Within HSE06@PBE, a Si2CN4(100) slab (space group Aea2) (13.8 Å thick film) is found to have a computed lowest direct band-gap energy E_dir of 5.175 eV.

In4Al2P3Sb3 (space group Cm) was studied in DFT (r2SCAN), where its lattice parameter a equals 15.85 Å, its b equals 4.281 Å, its unit cell dimension c equals 10.34 Å and its interaxial angle β in the conventional cell equals 106.0 deg.

The neutral germanium vacancy (site 2 of 3) in Sn2Si3Ge5 (space group Cm) (30 atoms/cell) was studied in DFT (r2SCAN), where its mean radial shift ⟨Δr⟩ of the defect's first neighbours (negative if inward) equals -0.485 Å and its maximum displacement of a host atom from its unrelaxed position equals 1.807 Å.

A free-standing 2D crystal of WMoO6 (space group Pmc2_1) (1L) was studied in optB86b-vdW (remark: doubtful), where its VBM depth below vacuum equals 8.29 eV.

Within hybrid DFT (HSE06), neutral indium on the arsenic site in In2Ga2P3As (space group R3m) (32 atoms/cell) (remark: doubtful) is found to have a total spin moment per cell of 0.492 μB and a maximum spin magnetic moment on a single atom of 0.091 μB.

Indium on the silicon site in SiGe7 (space group P3m1) (1-in-4 replacement) was studied in vdW-DF-cx (remark: doubtful: it includes the strain energy of another functional's geometry), where its substitution energy equals 0.60 eV.

Within DFT-PBE, ReSTe (space group R3m) is found to have a computed electronic band gap of 0.00 eV.

SiGe3C4 (space group P-43m) was studied in DFT-PBEsol, where its relative permittivity εr (electronic contribution, averaged over directions) equals 7.788, its zero-frequency electronic refractive index (directional average) equals 2.791 and its birefringence Δn (ne − no) equals 0.000.

Within DFT (r2SCAN), Au is found to have a DOS within ~0.2 eV of EF of 0.272 states/eV per atom and a ⟨vF⟩ of 14.25 10⁵ m/s.

A free-standing 2D crystal of AlB3P4 was studied in DFT-PBEsol, where its electron affinity equals 3.88 eV.

Within SevenNet-l3i5 (machine-learned potential), a Hf4CN(100) slab (space group Cmmm) (7.5 Å thick film) is found to have a surface energy γ of 1.42 J/m^2.

Boron on the silicon site (site 4 of 5) in 15R-SiC (1-in-20 replacement) was studied in DFT-PBE, where its computed largest gap near EF equals 1.956 eV and its computed HOMO-LUMO gap equals 0.000 eV. Experimentally, undoped SiC (15R, R3m) has a band gap of 3.0 eV (indirect).